DFT results

## MgHf₄N₅ [I4/m, #87], (100) facet, slab thickness = 10.6 Å
DFT-r2SCAN results
work function: 2.46 eV

## AgTeI [C2/m], (010) surface, 10.5 Å film
DFT-PBEsol results
work function: 5.20 eV

## Ag₅Al₃, (100)-oriented slab, ~9 Å thick ({103} of the parent tetragonal lattice), outermost Ag replaced by Pd
DFT-HSE06 results
work function: 4.50 eV

## Ba2PtAuAl4 [Amm2], (010) surface, 10.7 Å film
HISS results
work function: 3.82 eV

## B11 TiAu, (100) facet, slab thickness = 5.0 Å
DFT-r2SCAN results
work function: 3.86 eV

## Ta₂CN [P6̄m2, #187], (112̄0) facet, slab thickness = 8.9 Å
r2SCAN+rVV10 results
work function: 4.61 eV

## Zr3C, (11-20) film, about 8 Å thick, with Ta for the outermost Zr
DFT-HSE06 results
work function: 3.48 eV

## Ti₃Cu₄Si₂ [P6̄2m, #189], (101̄0) facet, slab thickness = 20.9 Å
DFT (LDA) results
work function: 3.95 eV

## NiHfAs2, (100) film, about 10 Å thick (on the ordered crystal's own axes), with P for the outermost As
DFT-HSE06 results
work function: 4.59 eV

## CoCuSn₄ [R3̄m, #166], (112̄0) facet, slab thickness = 6.6 Å
r2SCAN+rVV10 results
work function: 4.55 eV

## Sc3Ni2Ga [P4/mmm], (110) surface, 6.7 Å film
DFT (LDA) results
work function: 3.86 eV

## NbFeGe [Pnma, #62], (100) facet, slab thickness = 12.5 Å
r2SCAN+rVV10 results
work function: 5.01 eV

## AsSe₂, neutral As vacancy in a sheet, 30 atoms per supercell
DFT (LDA) results
work function: 5.39 eV

## Mg4Ag5Zn [P4/mmm], (110) surface, 9.2 Å film
DFT-PBEsol results
work function: 4.15 eV

## SrRhNiGa₂ [I4̄m2, #119], (100) facet, slab thickness = 8.2 Å
DFT-r2SCAN results
work function: 3.82 eV

## TiMo₂Al [F4̄3m, #216], (110) facet, slab thickness = 4.4 Å
vdW-DF-cx results
work function: 4.24 eV